| compound | symmetry | method | energy of mixing from Mg2GeSiN4 and Mg2GeSnN4 in the Pc structure [meV/atom] |
|---|---|---|---|
| Mg4Ge2SnSiN8 | P1 | PBE | -0.143 |